DFT results

Compound & Symmetry & System & Functional & Remark & Result & experiment \\
\hline
Cd3Zn3SeTe5 & P2/m & - & r2SCAN & - & volume 25.4 Å³/atom & - \\
Li4NiN2 & Immm & - & r2SCAN & not the ground state & density 2.208 g/cm³; mean distance to the nearest neighbour 1.907 Å; lattice constant a 3.445 Å; lattice constant b 5.154 Å & - \\
Rb2K2AuBr2Cl & P2/m & +3.6% biaxial strain in the (001) plane, other dimensions held & revPBE0 & - & calculated band gap 4.58 eV & - \\
CuRhF6 & R-3 & - & r2SCAN & - & volume 11.4 Å³/atom & - \\
V3Cr5 & Im-3m & - & PBEsol & - & density of states within about 0.2 eV of the Fermi level 0.615 states/eV per atom & - \\
Cu8AgAu & P2/m & - & r2SCAN & - & lattice constant a 4.620 Å; lattice constant b 2.663 Å; lattice constant c 10.60 Å; density 10.47 g/cm³; mean distance to the nearest neighbour 2.530 Å; β of the conventional cell 98.54 ° & - \\
C5H8S3 & C2/c & - & HSE06+D3 & - & calculated band gap 3.35 eV & - \\
HfPdMnGa & F-43m & - & PBEsol & - & bulk modulus 181 GPa & - \\
Ti5Mo4Al & P4/mmm & - & r2SCAN & - & density of states within about 0.2 eV of the Fermi level 1.284 states/eV per atom & - \\
CaMgCo2Si2 & P-3m1 & - & vdW-DF2 & - & magnetic moment 0.11 μB/atom & - \\
La3Pt2AuIn3 & P-62m & - & PBEsol & - & formation energy -0.91 eV/atom & - \\
PdSnSe4 & P21/c & - & MACE-MPA-0 (machine-learned potential) & doubtful: it includes the strain energy of another functional's geometry & formation energy -0.23 eV/atom & - \\
C10H12P2O4 & P-1 & - & r2SCAN+D3(BJ) & - & longest distance from P to its first shell of neighbours 1.414 Å & - \\
Cr2TiTe2Se2 & Cm & -1% uniaxial strain along [100] & PBEsol & - & longest distance from Ti to its first shell of neighbours 2.788 Å; mean transverse strain 0.220 % & - \\
TiRuAl & Amm2 & -3% uniaxial strain along [001] & PBEsol & - & volume 15.0 Å³/atom & - \\
Na2CaHfTe4 & P2/m & -1% biaxial strain in the (010) plane & r2SCAN & - & calculated smallest direct gap 0.612 eV & - \\
Rb2MgHgF6 & Fm-3m & - & GW (G₀W₀@HSE06) & - & calculated smallest direct gap 7.216 eV & - \\
TiTlBr6 & R-3 & - & optB88-vdW & - & density of states within about 0.2 eV of the Fermi level 0.578 states/eV per atom & - \\
cubic barium titanium oxide & Pm-3m & at 4 GPa & r2SCAN & - & lattice constant a 3.969 Å; density 6.191 g/cm³; mean distance to the nearest neighbour 2.149 Å; shortest distance from O to its first shell of neighbours 1.985 Å; longest distance from O to its first shell of neighbours 1.985 Å; change in volume -2.093 % & BaTiO3 (cubic perovskite, Pm-3m) at ambient pressure: density = 6 g/cm³ (approximate); BaTiO3 (cubic, Pm-3m) at ambient pressure: a = 4.031 Å \\
LaAs2O4I & P4/mmm & - & r2SCAN & - & density 5.996 g/cm³; mean distance to the nearest neighbour 2.294 Å; lattice constant a 3.768 Å; lattice constant c 9.358 Å; mean distance from the As site to its 4 nearest neighbours 2.068 Å & - \\
Hg2Mg5S7 & I-4m2 & - & HSE06 & - & lowest optical phonon at the zone centre (negative if imaginary) 25.73 cm⁻¹ & - \\
Ca2Co3PdGe2P2 & C2 & - & PET-OMat-S (machine-learned potential) & without LO-TO splitting & highest zone-center phonon 362 cm-1 & - \\
TaW2Ti4Mo2 & C2/m & - & optB88-vdW & - & density of states within about 0.2 eV of the Fermi level 1.251 states/eV per atom & - \\
SrMg5 & P6/mmm & - & HSE06 & - & bulk modulus 30 GPa & - \\